We ran r²SCAN+rVV10//rev-vdW-DF2 on loss of one H atom from adsorbed SiH2I to the surface, forming SiHI* and H*, on Si-terminated TaSi2(10-12) (remark: not checked against measurements) and found that its reaction energy relative to isolated adsorbed species, without coadsorbate interactions is -0.39 eV.
We ran transition-state theory on rev-vdW-DF2 on r²SCAN+rVV10 geometries on one H2 molecule in amorphous phase of ZrO2 (remark: not checked against measurements; a learned potential made the glass; for the intact gas, which may also react with the glass; uncertain by an order of magnitude or more; a real film may be far more permeable; in some cells the gas reacts beyond the saddle, or a lower path may be missing) and found that its log10 of the permeability coefficient in mol/(m·s·Pa) at infinite dilution and 25 °C, median over 5 simulation cells is -50.1, its log10 of the permeability coefficient in mol/(m·s·Pa) at infinite dilution and 200 °C, median over 5 simulation cells is -36.7 and its log10 of the permeability coefficient in mol/(m·s·Pa) at infinite dilution and 400 °C, median over 5 simulation cells is -29.9.